DFT results

## Br3F in Cmc21
rVV10 results
formation energy from the elements: -0.60 eV per atom

## Sr3WO6 in C2/m
r2SCAN+D3(BJ)-ATM results
remark: doubtful: it includes the strain energy of another functional's geometry
formation energy from the elements: -3.01 eV per atom

## TiMoCN in P-3m1
r²SCAN results
formation energy from the elements: -0.81 eV per atom

## NaLi2As in R3m
RPA@r2SCAN results
formation energy from the elements: -0.68 eV per atom

## K2H6SiO6 in R-3
MACE-MPA-0 (machine-learned potential) results
formation energy from the elements: -1.67 eV per atom

## Zr2TaRu6Sn3 in Cmmm
AM05 results
remark: doubtful: it includes the strain energy of another functional's geometry
formation energy from the elements: -0.38 eV per atom

## Ta4CN3 in Pm
r2SCAN+SOC results
formation energy from the elements: -0.89 eV per atom

## Y3Si in Pm-3m
OFR2 results
formation energy from the elements: -0.24 eV per atom

## ZrPt2SSe5 in P3m1
HSE06+D3(BJ) results
formation energy from the elements: -0.83 eV per atom

## W3Al2 in P4/mbm
PET-MAD-S 1.6 (machine-learned potential) results
formation energy from the elements: 0.21 eV per atom

## MgSeO4 in Pmn2_1
HSE06 results
remark: doubtful: it includes the strain energy of another functional's geometry
formation energy from the elements: -1.45 eV per atom
expt.: MgSeO4 (phase not stated): formation enthalpy = -968.04 kJ/mol, or -1.6722 eV/atom (298 K)

## Ti2PdSb3 in P-4m2
AM05 results
formation energy from the elements: -0.46 eV per atom

## normal spinel Mg2TiO4 in Fd-3m
PBEsol results
formation energy from the elements: -3.00 eV per atom
expt.: formation enthalpy = -2164 kJ/mol (298 K)

## KLi2F3 in Immm
RPA@r2SCAN results
formation energy from the elements: -3.07 eV per atom

## Ca2Ga2In in Immm
PET-MAD-S 1.6 (machine-learned potential) results
formation energy from the elements: -0.52 eV per atom

## HfPtGa in P6_3/mmc
r2SCAN+SOC results
formation energy from the elements: -0.93 eV per atom

## YSc2In3Te6 in C2/m
MS2 results
remark: doubtful: it includes the strain energy of another functional's geometry
formation energy from the elements: -0.90 eV per atom

## MgGaAlS2Te2 in P1
PBEsol results
formation energy from the elements: -0.74 eV per atom

## MgTlAlSeTe3 in P1
TM results
formation energy from the elements: -0.46 eV per atom

## Hf3Pd3Cu2AuIn3 in Imm2
r²SCAN results
formation energy from the elements: -0.51 eV per atom

## TaCo2Al in P4/mmm
RPA@r2SCAN results
formation energy from the elements: -0.30 eV per atom

## Ba3Ta2O8 in R-3m
LDA results
formation energy from the elements: -3.48 eV per atom

## Na2MgCdAs2 in P-4m2
PET-OMAD-S (machine-learned potential) results
formation energy from the elements: -0.50 eV per atom

## YNi2Ga in R-3m
BLYP results
formation energy from the elements: -0.56 eV per atom

## Rb2RuO2Cl4 in I4/mmm
vdW-DF-cx results
formation energy from the elements: -1.39 eV per atom

## MnNi7 in Fm-3m
PBEsol results
formation energy from the elements: -0.03 eV per atom

## Ca2HgZn3O6 in P3m1
MACE-MPA-0 (machine-learned potential) results
formation energy from the elements: -1.74 eV per atom

## ordered Cd0.4Zn0.6O in Imm2
WC results
remark: doubtful: it includes the strain energy of another functional's geometry
formation energy from the elements: -1.26 eV per atom

## CTiV in P3m1, 3 + 3 superlattice
PBEsol results
formation energy from the elements: -0.57 eV per atom

## Sc2MnRu3Si4 in C222
LDA results
remark: doubtful: it includes the strain energy of another functional's geometry
formation energy from the elements: -0.68 eV per atom

## PtNiAl2 in I-4m2
PBEsol results
formation energy from the elements: -0.78 eV per atom

## HfZrTiS6 in Cm
rVV10 results
formation energy from the elements: -1.60 eV per atom